compound	symmetry	theory	remark	B0 [GPa]	measured
V4GaSnC2	P-6m2	PET-OMat-S (machine-learned potential)	-	153	-
SrMg5P4	P-3m1	PET-OMAD-S (machine-learned potential)	-	58	-
Zr3Hf3Ge2Si	P-62m	DFT-PBEsol	-	138	-
K2AuBr4	P4/mmm	DFT-HSE06	-	11	-
w-BN	P63mc	DFT-r2SCAN	-	392	bulk modulus = 390 GPa (wurtzite, angle-dispersive XRD)
KN3	R-3m	PET-OMat-S (machine-learned potential)	-	16	KN3 (I4/mcm): bulk modulus = 18.6 GPa
ordered Mg0.8Cd0.2Te	R3m	PET-MAD-S 1.6 (machine-learned potential)	-	36	-
KLiSe	P-6m2	optPBE-vdW	-	24	-
MgZnY4Sc2N2	I4/mmm	DFT-PBEsol	-	88	-
Zr6Ag3Al2In	Cmmm	PET-MAD-S 1.6 (machine-learned potential)	-	101	-
hcp iron	-	DFT (LDA)	-	350	Fe (Im-3m): bulk modulus = 169.8 GPa (293 K, soft)
Sr2Zn2BiSbF2	P4mm	PET-MAD-S 1.6 (machine-learned potential)	doubtful: the cell is unstable against strain in DFT	48	-
Na2LiRhH6	Fm-3m	DFT (LDA)	-	47	-
Zr4AgGa	I422	PET-OMat-S (machine-learned potential)	-	97	-
ordered In0.5Al0.5O	P63/mmc	vdW-DF2	-	109	-
Pt5Ag3	R-3m	DFT-PBEsol	-	220	-